Simulation summary

compound & symmetry & functional & result \\
\hline
InSb$_{3}$Te$_{6}$ & P2$_{1}$/m, monoclinic & r2SCAN with spin–orbit coupling & energy separation of the spin-split valence bands 0.00 meV; spin-splitting parameter α of the valence band 0.00 eV Å; energy separation of the spin-split conduction bands 0.00 meV; conduction-band spin-splitting constant α 0.00 eV Å \\
barium yttrium magnesium selenide Ba$_{3}$Y$_{3}$MgSe$_{8}$ & R$\bar{3}$m, rhombohedral & r2SCAN+rVV10 & electronic DOS at the Fermi energy 0.21 per eV per atom \\
Mg3Rh2Ag & P4/mmm & DFT (r2SCAN) & shear elastic modulus 53.8 GPa; Young modulus 137 GPa; Poisson ratio (ν) 0.28; theoretical density 6.81 g/cc; bulk modulus B 103 GPa; universal anisotropy index A^U 0.36 \\
Li$_{2}$Mn$_{2}$As$_{2}$H & I4/mmm, tetragonal & DFT (r2SCAN) & electronic DOS at the Fermi energy 0.26 per eV per atom \\
C$_{3}$H$_{3}$IO$_{2}$ & Cmce, orthorhombic & r2SCAN+rVV10 & ΔH$_{f}$ -0.40 eV per atom \\
intermetallic BaSr$_{2}$Zn$_{6}$ & P6/mmm, hexagonal & DFT (r2SCAN) & Ba 5p electron count per atom (filled states) 6.0; E$_{F}$-referenced center of mass of the occupied Ba 5p partial DOS -13.79 eV; Zn 3d electron count per atom (filled states) 10; E$_{F}$-referenced center of mass of the occupied Zn 3d partial DOS -7.35 eV \\
copper germanide Cu$_{5}$Ge & R32, rhombohedral & DFT (r2SCAN) & ⟨ε$_{2}$^inter⟩ (800–2500 nm) 60 \\
Tl2FePu3O12 & C2/m & DFT (r2SCAN) & net spin moment 0.56 μB/atom \\
La2YCu2 & P4/mbm & DFT (r2SCAN) & La 5d electron count per atom (filled states) 2.5; E$_{F}$-referenced center of mass of the occupied La 5d partial DOS -1.59 eV; La 4f electron count per atom (filled states) 0.1; E$_{F}$-referenced center of mass of the occupied La 4f partial DOS -1.29 eV; Y 4d electron count per atom (filled states) 1.9; E$_{F}$-referenced center of mass of the occupied Y 4d partial DOS -1.14 eV \\
yttrium gold nitride Y$_{6}$Au$_{2}$N & P2$_{1}$/c, monoclinic & DFT (r2SCAN) & Y 4d electron count per atom (filled states) 2.0; E$_{F}$-referenced center of mass of the occupied Y 4d partial DOS -1.66 eV; Au 5d electron count per atom (filled states) 9.5; E$_{F}$-referenced center of mass of the occupied Au 5d partial DOS -4.97 eV; N 2p electron count per atom (filled states) 4.2; E$_{F}$-referenced center of mass of the occupied N 2p partial DOS -3.84 eV \\
intermetallic Cu$_{4}$AgZn$_{5}$ & P4/mmm, tetragonal & DFT (r2SCAN) & R at λ = 450 nm 44 %; R at λ = 550 nm 78 %; R at λ = 633 nm 95 %; R at λ = 650 nm 96 % \\
mercury cadmium selenide Hg$_{2}$CdSe$_{3}$ & Cc, monoclinic & r2SCAN+rVV10 & C46 -6.3 GPa \\
intermetallic Y$_{2}$Ni & Pnma, orthorhombic & DFT (r2SCAN) & unscreened Drude plasma energy 2.66 eV; smallest eigenvalue of the unscreened plasma frequency tensor 2.02 eV; lowest bulk plasmon energy 12.35 eV; solar absorptance α$_{s}$ (opaque) 47 %; T$_{vis}$ of a 10 nm film 26 %; hyperbolic bandwidth 0.00 eV \\
CuScTe2 & C2/m & r2SCAN+rVV10 & shortest Cu–Te bond length 2.57 Å; shortest Sc–Te bond length 2.88 Å \\
potassium mercury titanium sulfide K$_{2}$HgTiS$_{4}$ & I$\bar{4}$, tetragonal & r2SCAN with spin–orbit coupling & energy separation of the spin-split valence bands 26 meV; energy separation of the spin-split conduction bands 0.00 meV \\
Sr$_{3}$LaCo$_{2}$Ta$_{2}$O$_{12}$ & Pm, monoclinic & hybrid DFT (HSE06) & calculated smallest direct gap 1.99 eV; calculated electronic band gap E$_{g}$ with SOC included 1.93 eV \\
strontium magnesium hydride Sr$_{2}$MgH$_{6}$ & P$\bar{3}$m1, trigonal & DFT (r2SCAN) & main component V$_{zz}$ of the EFG tensor at Sr -3.63 ×10²¹ V/m²; EFG asymmetry parameter η at the Sr site 0.00; absolute value of the nuclear quadrupole coupling constant of strontium 26.8 MHz; highest nuclear quadrupole resonance frequency of strontium 4.46 MHz; main component V$_{zz}$ of the EFG tensor at Mg 0.90 ×10²¹ V/m²; EFG asymmetry parameter η at the Mg site 0.00 \\
intermetallic ZrNi$_{12}$In$_{3}$ & P4/mmm, tetragonal & DFT (r2SCAN) & In 5p electron count per atom (filled states) 2.5; E$_{F}$-referenced center of mass of the occupied In 5p partial DOS -4.04 eV \\
intermetallic ScZr$_{2}$Ni$_{9}$ & P4/mmm, tetragonal & DFT (r2SCAN) & unscreened Drude plasma energy 3.33 eV; smallest eigenvalue of the unscreened plasma frequency tensor 3.17 eV; lowest bulk plasmon energy 9.81 eV; solar absorptance α$_{s}$ (opaque) 41 %; T$_{vis}$ of a 10 nm film 11 %; hyperbolic bandwidth 0.00 eV \\
cesium gallium sulfide CsGa$_{3}$S$_{5}$ & P2$_{1}$/c, monoclinic & r2SCAN+rVV10 & bulk-to-shear modulus ratio 1.58; longitudinal wave speed c$_{L}$ 3.50 km s⁻¹; transverse elastic wave velocity v$_{t}$ 2.05 km s⁻¹; average sound speed v$_{avg}$ 2.27 km s⁻¹; Debye temperature (Θ$_{D}$) 229 K; amorphous limit of the lattice thermal conductivity 0.48 W/mK \\
palladium indium selenide Pd$_{8}$In$_{2}$Se & P4/mmm, tetragonal & DFT (r2SCAN) & Se 4p electron count per atom (filled states) 4.3; E$_{F}$-referenced center of mass of the occupied Se 4p partial DOS -5.58 eV \\
Cu2CdSiSe2S2 & C2 & DFT (r2SCAN) & barycentre of the filled part of the Se 4p band referenced to the valence band edge E$_{v}$ -3.59 eV; S 3p electron count per atom (filled states) 4.9; barycentre of the filled part of the S 3p band referenced to the valence band edge E$_{v}$ -4.25 eV \\
actinium copper manganese oxide Ac$_{3}$Cu$_{2}$MnO$_{9}$ & P$\bar{3}$m1, trigonal & hybrid DFT (HSE06) & calculated smallest direct gap 1.12 eV; calculated electronic band gap E$_{g}$ with SOC included 1.03 eV \\
Li$_{5}$BrO$_{6}$ & C2/m, monoclinic & hybrid DFT (HSE06) & calculated band gap E$_{g}$ 3.39 eV \\